Simulation summary

DFT-HSE06 gives N substituting for the Ge atom at a dangling-bond site (three Ge back bonds) near the Al₂O₃/Ge(001) interface (d = 0.5 Å into Ge, interface 2: lower Ge(001)/Al₂O₃) (remark: one site in one model; shallow levels aren't counted) a thermodynamically stable charge state with the Fermi level at the Ge valence band maximum of 0.00 e and a stable charge q with the Fermi energy at the bottom of the Ge conduction band of -2 e.

DFT-HSE06 gives interstitial H near the Ge(001)/GeO₂ interface (d = 6.3 Å into Ge from interface 1, 2-fold Ge coordination for q = +1, 1-fold for q = -1) (remark: one site in one model; shallow levels aren't counted; its depth differs with its charge) a thermodynamically stable charge state with the Fermi level at the Ge valence band maximum of 1 e and a stable charge q with the Fermi energy at the bottom of the Ge conduction band of -1 e.